Simulation summary

## Th2(BO4)(PO4) in P21/c, monoclinic
DFT-r2SCAN results
band gap pressure coefficient: 30.8 meV/GPa
calculated V(dE_g/dV): -4.36 eV
calculated aV (lowest direct gap): -4.45 eV
bulk modulus B: 142 GPa

## LaGaTiO5 in C2/c, monoclinic
DFT-r2SCAN results
band gap pressure coefficient: 25.2 meV/GPa
calculated V(dE_g/dV): -3.12 eV
bulk modulus B: 124 GPa

## BaMgCoF6 in C2/c
r2SCAN+U results
band gap pressure coefficient: -10.5 meV/GPa
calculated V(dE_g/dV): 0.69 eV
calculated aV (lowest direct gap): 0.72 eV
relative change in magnetic moment per unit volumetric strain, (dM/M)/(dV/V): -0.01
bulk modulus B: 65.8 GPa

## C4H6N7NaO2 in P21/c
r2SCAN+rVV10 results
band gap pressure coefficient: -85.4 meV/GPa
calculated V(dE_g/dV): 1.79 eV
calculated aV (lowest direct gap): 1.65 eV
bulk modulus B: 21.0 GPa

## CaMgIn4S8 in R3m
DFT-r2SCAN results
band gap pressure coefficient: 66.2 meV/GPa
calculated V(dE_g/dV): -4.42 eV
calculated aV (lowest direct gap): -4.42 eV
bulk modulus B: 66.8 GPa

## SrZn(CN2)2 in Cmcm, orthorhombic
DFT-r2SCAN results
band gap pressure coefficient: -9.6 meV/GPa
calculated V(dE_g/dV): 0.59 eV
bulk modulus B: 61.8 GPa

## ScNb3(PO4)6 in R3, rhombohedral
DFT-r2SCAN results
band gap pressure coefficient: 40.9 meV/GPa
calculated V(dE_g/dV): -2.59 eV
calculated aV (lowest direct gap): -2.88 eV
bulk modulus B: 63.4 GPa

## Ba2SrCr2O6 in I4/mmm, tetragonal
r2SCAN+U results
band gap pressure coefficient: -36.0 meV/GPa
calculated V(dE_g/dV): 4.04 eV
calculated aV (lowest direct gap): 4.04 eV
relative change in magnetic moment per unit volumetric strain, (dM/M)/(dV/V): 0.13
bulk modulus B: 112 GPa

## Dy5(BO3)2F9 in C2/c
DFT-r2SCAN results
remark: 4f levels left out
band gap pressure coefficient: 65.5 meV/GPa
calculated V(dE_g/dV): -8.43 eV
calculated aV (lowest direct gap): -8.62 eV
bulk modulus B: 129 GPa

## Ba3Sn4P6 in P21/m, monoclinic
r2SCAN+rVV10 results
band gap pressure coefficient: -42.2 meV/GPa
calculated V(dE_g/dV): 1.75 eV
calculated aV (lowest direct gap): 1.75 eV
bulk modulus B: 41.5 GPa

## Mn(SO4)2 in R3
r2SCAN+U results
band gap pressure coefficient: 107 meV/GPa
calculated V(dE_g/dV): -5.36 eV
calculated aV (lowest direct gap): -5.14 eV
relative change in magnetic moment per unit volumetric strain, (dM/M)/(dV/V): 0.95
bulk modulus B: 50.1 GPa

## Na2MnCl4 in Pbam, orthorhombic
r2SCAN+U results
band gap pressure coefficient: -60.6 meV/GPa
calculated V(dE_g/dV): 1.79 eV
relative change in magnetic moment per unit volumetric strain, (dM/M)/(dV/V): 0.01
bulk modulus B: 29.6 GPa

## Ag2GaSbS4 in Pmn21, orthorhombic
DFT-r2SCAN results
band gap pressure coefficient: -49.7 meV/GPa
calculated V(dE_g/dV): 2.21 eV
calculated aV (lowest direct gap): 1.30 eV
bulk modulus B: 44.5 GPa

## MgVP2O7 in P-1, triclinic
r2SCAN+U results
band gap pressure coefficient: 12.8 meV/GPa
calculated V(dE_g/dV): -1.02 eV
calculated aV (lowest direct gap): -1.88 eV
relative change in magnetic moment per unit volumetric strain, (dM/M)/(dV/V): 0.01
bulk modulus B: 79.6 GPa

## Ba2SiP2 in P21/c, monoclinic
r2SCAN+rVV10 results
band gap pressure coefficient: -11.5 meV/GPa
calculated V(dE_g/dV): 0.49 eV
calculated aV (lowest direct gap): 0.44 eV
bulk modulus B: 43.1 GPa

## moskvinite-(Y) (KNa2YSi6O15)
DFT-r2SCAN results
band gap pressure coefficient: 72.3 meV/GPa
calculated V(dE_g/dV): -4.67 eV
calculated aV (lowest direct gap): -4.72 eV
bulk modulus B: 64.7 GPa

## BaIr4In2Sn4 in I-42m, tetragonal
DFT-r2SCAN results
band gap pressure coefficient: -0.4 meV/GPa
calculated V(dE_g/dV): 0.04 eV
calculated aV (lowest direct gap): -0.36 eV
bulk modulus B: 121 GPa

## Cu2NiSiO5 in C2/m, monoclinic
r2SCAN+U results
band gap pressure coefficient: 0.7 meV/GPa
calculated V(dE_g/dV): -0.09 eV
calculated aV (lowest direct gap): -0.23 eV
relative change in magnetic moment per unit volumetric strain, (dM/M)/(dV/V): 0.06
bulk modulus B: 123 GPa

## L21 Ru2TiSn
DFT-r2SCAN results
band gap pressure coefficient: 0.9 meV/GPa
calculated V(dE_g/dV): -0.19 eV
calculated aV (lowest direct gap): -0.37 eV
bulk modulus B: 225 GPa

## Nd4Cu2O7 in C2/m, monoclinic
DFT-r2SCAN results
remark: 4f levels left out
band gap pressure coefficient: 15.9 meV/GPa
calculated V(dE_g/dV): -1.96 eV
calculated aV (lowest direct gap): 0.07 eV
bulk modulus B: 124 GPa

## Mg30ZnCrO32 in P4/mmm
r2SCAN+U results
band gap pressure coefficient: -8.6 meV/GPa
calculated V(dE_g/dV): 1.44 eV
relative change in magnetic moment per unit volumetric strain, (dM/M)/(dV/V): 0.06
bulk modulus B: 167 GPa

## double perovskite Sr2CaMoO6
DFT-r2SCAN results
band gap pressure coefficient: 12.2 meV/GPa
calculated V(dE_g/dV): -1.54 eV
calculated aV (lowest direct gap): -1.60 eV
bulk modulus B: 126 GPa

## C14H17ClN2 in P-1, triclinic
r2SCAN+rVV10 results
band gap pressure coefficient: -121 meV/GPa
calculated V(dE_g/dV): 1.59 eV
calculated aV (lowest direct gap): 1.43 eV
bulk modulus B: 13.1 GPa

## C16H12Cl2HgN4O2 in P-1, triclinic
r2SCAN+rVV10 results
band gap pressure coefficient: -360 meV/GPa
calculated V(dE_g/dV): 4.35 eV
calculated aV (lowest direct gap): 2.06 eV
bulk modulus B: 12.1 GPa

## Ca4SeS3 in P2/c
DFT-r2SCAN results
band gap pressure coefficient: -39.0 meV/GPa
calculated V(dE_g/dV): 2.29 eV
calculated aV (lowest direct gap): 2.29 eV
bulk modulus B: 58.8 GPa

## Ba2ZnN2 in I4/mmm
DFT-r2SCAN results
band gap pressure coefficient: -35.8 meV/GPa
calculated V(dE_g/dV): 2.04 eV
calculated aV (lowest direct gap): 3.44 eV
bulk modulus B: 57.0 GPa

## BaFe4O7 in P63/m, hexagonal
r2SCAN+U results
band gap pressure coefficient: -4.2 meV/GPa
calculated V(dE_g/dV): 0.56 eV
calculated aV (lowest direct gap): 0.28 eV
relative change in magnetic moment per unit volumetric strain, (dM/M)/(dV/V): 0.12
bulk modulus B: 133 GPa

## C8H22CeCl3O3 in P-1, triclinic
r2SCAN+rVV10 results
band gap pressure coefficient: -15.7 meV/GPa
calculated V(dE_g/dV): 0.17 eV
calculated aV (lowest direct gap): 0.15 eV
bulk modulus B: 10.7 GPa

## K3Cu2HP4O14 in P-1, triclinic
DFT-r2SCAN results
band gap pressure coefficient: -26.2 meV/GPa
calculated V(dE_g/dV): 0.97 eV
calculated aV (lowest direct gap): 0.98 eV
relative change in magnetic moment per unit volumetric strain, (dM/M)/(dV/V): 0.01
bulk modulus B: 36.9 GPa

## C12H10Br2 in C2/c, monoclinic
r2SCAN+rVV10 results
band gap pressure coefficient: -35.6 meV/GPa
calculated V(dE_g/dV): 0.45 eV
calculated aV (lowest direct gap): 0.96 eV
bulk modulus B: 12.5 GPa

## Cs2As2OF10 in P21/m, monoclinic
DFT-r2SCAN results
band gap pressure coefficient: 29.1 meV/GPa
calculated V(dE_g/dV): -0.37 eV
calculated aV (lowest direct gap): -0.35 eV
bulk modulus B: 12.7 GPa

## YAuO2 in R-3m, rhombohedral
DFT-r2SCAN results
band gap pressure coefficient: -16.0 meV/GPa
calculated V(dE_g/dV): 1.93 eV
calculated aV (lowest direct gap): 1.93 eV
bulk modulus B: 120 GPa